Computed values

With PBEsol on HSE06 geometries, we obtain for a substitutional Co dopant in diamond-cubic Ge in #227 (at the measured lattice, charge -2, spin 3/2, about Td symmetry, nucleus: Ge with 4 Ge at 2.44 to 2.45 Å, 6.18 Å from the atom with the most spin, mean of 12 alike) (remark: the isotropic part lacks core polarization) an isotropic ⁷³Ge hyperfine constant of -4.71 MHz and a ⁷³Ge dipolar hyperfine constant T (A∥ = a_iso + 2T) of -0.29 MHz.

Calculations on Ag at the Ge position in rutile GeO2 in #136 (charge 0, spin 1/2, about D2h symmetry, nucleus: Ge with 6 O at 1.86 to 1.92 Å, 2.92 Å from the atom with the most spin, mean of 2 alike) with r2SCAN on HSE06 geometries (remark: the isotropic part lacks core polarization) yield an isotropic ⁷³Ge hyperfine constant of 2.24 MHz and a ⁷³Ge dipolar hyperfine constant T (A∥ = a_iso + 2T) of -0.06 MHz.